Calculated properties

Ru(0001) covered by a quarter monolayer of hcp-hollow O in a (2×2) structure, band of the rock of CH3 bonded to Pt (mixed with the bend of CH bonded to two C and Pt; 5 modes per cell) at the reacting site after the step Pt(MeCp)Me3 → Pt(MeCp)Me2* + Me*, in-plane cell area of 1.0 nm² by r²SCAN+rVV10 (remark: such values missed their lab check in r2SCAN+rVV10; the product may have lower forms) -> harmonic wavenumber of the band's lowest mode 821 cm-1, harmonic wavenumber of the band's highest mode 857 cm-1
bare Al(111), band of the antisymmetric deformation of CH3 bonded to Si (mixed with the antisymmetric deformation of CH3 bonded to Al; 4 modes per cell) at the reacting site after the step SiMe3* → SiMe2* + Me* (earlier: SiMe3(NMe2) dissociates at its bond to NMe2), 1.1 nm² cell by r²SCAN+rVV10 (remark: such values missed their lab check in r2SCAN+rVV10; the product may have lower forms) -> harmonic wavenumber of the band's lowest mode 1422 cm-1, harmonic wavenumber of the band's highest mode 1444 cm-1
hydroxyl-terminated α-Al₂O₃(0001) (15.3 μ-OH/nm²), band of the bend of OH bonded to two Al (mixed with the bend of OH bonded to two Al and Hf; the 2nd highest in wavenumber of 3 such; 5 modes per cell) at the reacting site before the step O-H* + (O)2HfCl2* → (O)3HfCl* + HCl (earlier: HfCl4 binds at O-H and loses Cl as HCl, then the grafted group loses Cl as HCl to another O-H), in-plane cell area of 1.4 nm² by r²SCAN+rVV10 (remark: such values missed their lab check in r2SCAN+rVV10) -> harmonic wavenumber of the band's lowest mode 889 cm-1, harmonic wavenumber of the band's highest mode 957 cm-1
a-SiO₂ (4.1 OH/nm²), band of the antisymmetric C-H stretch of CH3 bonded to Si (4 modes per cell) at the reacting site after the step O-H* + SiMe3(NEt2) → O-SiMe2(NEt2)* + CH4, in-plane cell area of 1.5 nm² by r²SCAN+rVV10 (remark: such values missed their lab check in r2SCAN+rVV10; one small patch, and a learned potential made the glass; the product may have lower forms) -> harmonic wavenumber of the band's lowest mode 3090 cm-1, harmonic wavenumber of the band's highest mode 3126 cm-1, harmonic wavenumber (as seen by a field normal to the surface) 3109 cm-1, harmonic wavenumber (as seen by a field parallel to the surface) 3097 cm-1